HSE06 predicts that a two-dimensional (2D) nanosheet of MoSSe (bilayer, one layer rotated by 180°, Se directly above S) (remark: doubtful) has an ionization potential of 6.4 eV.

rev-vdW-DF2 predicts that a sheet of MoTe2 (two layers, turned 180°, Te over a hollow) has an ionization potential of 5.1 eV.

LDA gives a two-dimensional (2D) nanosheet of PtSSe (bilayer, one layer rotated by 180°, Se directly above Pt) (remark: doubtful) an ionization potential of 6.2 eV.

PBE+D3(BJ) predicts that a sheet of ScSbSeTe2 (remark: doubtful) has an ionization potential of 5.6 eV.

PBE+D3(BJ) gives a two-dimensional (2D) nanosheet of titanium diselenide an ionization potential of 6.1 eV.

r2SCAN+rVV10 gives a sheet of ZrS2 (two layers, turned 180°, S over S) an ionization potential of 6.7 eV.

PBE predicts that a two-dimensional (2D) nanosheet of molybdenum diselenide (180°-twisted bilayer, Se-on-Se stacking) has an ionization potential of 5.3 eV.

HSE06 predicts that a two-dimensional (2D) nanosheet of ordered InSe0.5S0.5 (180°-twisted bilayer with Se in the hollow position) (remark: doubtful) has an ionization potential of 6.4 eV.

LDA gives a sheet of ZrNBr (two layers, turned 180°, Br over Br) an ionization potential of 6.4 eV.

LDA predicts that a sheet of InS (two layers, turned 180°, S over a hollow) has an ionization potential of 6.3 eV.

PBEsol+D3 gives a two-dimensional (2D) nanosheet of BiSbSeTe2 (bilayer, one layer rotated by 180°, Te directly above Sb) an ionization potential of 4.8 eV.

HSE06+D3(BJ) predicts that a two-dimensional (2D) nanosheet of tin disulfide (bilayer, parallel stacking, S over S) has an ionization potential of 7.3 eV.

PBE+D3(BJ) gives a sheet of PtSe2 an ionization potential of 5.6 eV.

PBE+D3(BJ) predicts that a two-dimensional (2D) nanosheet of tin diselenide has an ionization potential of 6.0 eV.

PBE+D3(BJ) gives a two-dimensional (2D) nanosheet of ordered GaSe0.5S0.5 (remark: doubtful) an ionization potential of 5.9 eV.

PBE+D3(BJ) predicts that a two-dimensional (2D) nanosheet of InSbSe2Te (bilayer, one layer rotated by 180°, Te directly above Se) (remark: doubtful) has an ionization potential of 5.6 eV.

PBE+D3(BJ) predicts that a two-dimensional (2D) nanosheet of BiSbSTe2 (180°-twisted bilayer, Te-on-Te stacking) (remark: doubtful) has an ionization potential of 5.9 eV.

RPBE+D3(BJ) predicts that a sheet of InTe (two layers, parallel, Te over a hollow) (remark: doubtful) has an ionization potential of 4.9 eV.

PBE+D3 gives a sheet of Sb2SeTe2 (two layers, parallel, Te over Te) (remark: doubtful) an ionization potential of 5.3 eV.

revPBE+D3(BJ) predicts that a sheet of BiSbS3 (remark: doubtful) has an ionization potential of 6.1 eV.

PBE+D3(BJ) predicts that a sheet of BiSbTe3 (two layers, turned 180°, Te over Sb) has an ionization potential of 4.8 eV.

optB88-vdW gives a two-dimensional (2D) nanosheet of molybdenum disulfide (bilayer, one layer rotated by 180°, S directly above Mo) an ionization potential of 5.7 eV.

PBE predicts that a two-dimensional (2D) nanosheet of tungsten dioxide has an ionization potential of 6.5 eV.

PBE gives a two-dimensional (2D) nanosheet of GeBi2Te4 (bilayer, parallel stacking, Te over Te) an ionization potential of 4.9 eV.